We ran GGA-PBEsol on hexagonal uranium(V,VI) oxide and found that its magnetization M is 0.18 μB per atom.
When trigonal NiCu5 (space group P-3m1, No. 164) is calculated with TM, the magnetization M is 0.04 μB per atom.
We ran mBJ on cubic NaMoTl2F6 (space group Fm-3m, No. 225) and found that its magnetization M is 0.30 μB per atom.
When tetragonal SrCuBr4 (space group I4/mcm, No. 140) is calculated with TASK, the magnetization M is 0.17 μB per atom.